DFT results

When the (0 0 1) surface plane of Ir2SbAsS2 (No. 4) (5.9 Å slab) is calculated with DFT (PBE), the electron affinity (EA) is 4.44 eV.
When neutral antisite Ga on the Al sublattice (Ga_Al) (site 2 of 2) in Al2Ga3P5 (No. 8) (30-atom supercell, elemental reference states) is calculated with PET-OMAD-S (machine-learned potential), the ΔE_f is 0.34 eV.
When the (11-20) surface plane of GaAgCs2Cl6 (No. 164) (14.8 Å slab) is calculated with PBE+D3(BJ), the electron affinity (EA) is 3.34 eV.
When a Ge-on-Si substitution (Ge_Si) (next to 1 Hf, 2 Si, 4 Ti and 2 Zr) in Ti2ZrHfSi4 (No. 2) (1 out of 16) is calculated with r2SCAN meta-GGA, the ΔE_sub is 0.29 eV.
We ran SevenNet-0 (machine-learned potential) on a Bi-on-Si substitution (Bi_Si) (site 2 of 5) in Si5C4Ge (No. 8) (1 out of 15) and found that its ΔE_sub is 3.73 eV.
We ran DFT (PBEsol) on a film, in (100) orientation, of GeO2 (germanium dioxide) (≈11 Å thick, O → Se substitution at the outermost O sites) and found that its work function φ is 4.67 eV.
When neutral antisite Se on the S sublattice (Se_S) (6-fold site) in a sheet of Sc4S3Se3 (20-atom supercell, elemental reference states) is calculated with PET-OMat-S (machine-learned potential), the ΔE_f is 0.29 eV.
When Al3Ga2InAs4P2 (No. 1) is calculated with GFN1-xTB (tight binding), the V/N is 22.7 A^3/atom.
When the (1 1 0) surface plane of ZnSe (zinc selenide) (10.0 Å slab) is calculated with SCAN (remark: doubtful: it includes the strain energy of another functional's geometry), the surface energy per unit area is 0.44 J m-2. Measurements on it find a surface energy of 0.6 J/m² ((110) face, fracture energy, fracture experiments).
When AlCuAg (No. 156) is calculated with DFT (PBEsol), the bulk modulus B_0 is 121 GPa.
We ran r2SCAN meta-GGA on a neutral vacant P site (Va_P) in In4PAsSb2 (No. 160) (32-atom supercell, elemental reference states) (remark: doubtful: it includes the strain energy of another functional's geometry) and found that its ΔE_f is 2.03 eV.
When a sheet of TaSe2 (P63/mmc) (2 layers) is calculated with PBE+D3(BJ), the cleaving energy is 0.57 J m-2.